First-principles data

ordered Cd₀.₆Hg₀.₄Se₀.₆S₀.₄ in #8 by HSE → mean Se–neighbor distance (4 nearest neighbors) 2.660 Å, mean S–neighbor distance (4 nearest neighbors) 2.571 Å
ordered AgGaSe₀.₇₅S₁.₂₅ in #1 by HSE → mean Se–neighbor distance (4 nearest neighbors) 2.540 Å
Cu4Zn2Sn2SeS3Te4 in Cm by r²SCAN → mean Se–neighbor distance (4 nearest neighbors) 2.509 Å, mean S–neighbor distance (4 nearest neighbors) 2.385 Å
Cu3SbTe3Se in Cm by GGA-PBEsol → mean Se–neighbor distance (4 nearest neighbors) 2.449 Å, mean Te–neighbor distance (4 nearest neighbors) 2.612 Å
Hg2Mg3STe3Se in Pm by r²SCAN → mean Se–neighbor distance (4 nearest neighbors) 2.624 Å, mean Te–neighbor distance (4 nearest neighbors) 2.792 Å
MgTa₂Se₃S in #31 by r²SCAN → mean Se–neighbor distance (4 nearest neighbors) 2.629 Å
Mg2Zn4SeS4Te in Cm by r²SCAN → mean Se–neighbor distance (4 nearest neighbors) 2.477 Å, mean S–neighbor distance (4 nearest neighbors) 2.405 Å
Cu₃SbTeSe₃ in #8 by GGA-PBEsol → mean Se–neighbor distance (4 nearest neighbors) 2.446 Å, mean Te–neighbor distance (4 nearest neighbors) 2.601 Å